First-principles data

With RPBE//rev-vdW-DF2, we obtain for splitting of chemisorbed WOCl$_{2}$ into adsorbed WOCl and a chlorine adatom on Si-terminated WSi$_{2}$(112) with the tetragonal structure (remark: this method puts whole depositions too far uphill) a reaction energy with each species adsorbed separately of -1.34 eV.
Calculations on a C atom (in CH3; bonded to 3 H, and to O of the surface) of reacted AlMeCl2 (split into AlCl2 (on Ir and O) and CH3 (on O)) on Ir(111) surface with a 1/4 ML (2×2) oxygen overlayer in fcc hollow sites (surface coverage 0.98 nm⁻²) with r2SCAN on r2SCAN+rVV10 geometries (remark: other products may be lower) yield a ground-state q$_{Bader}$(C) of 0.43 e, a Q$_{Bader}$ of C (final state, incl. core-hole charge) of -0.61 e and a gain in QTAIM electron population of the adsorbate due to the core hole (exaggerates the charge transfer) of 0.83.